{"compound": "HfZrSn2Se8", "system": "sheet", "method": "vdW-DF3-opt2", "mixing enthalpy ΔH_mix with respect to ZrSnSe4 and HfSnSe4 in the same 2D structure [meV per atom]": 0.067}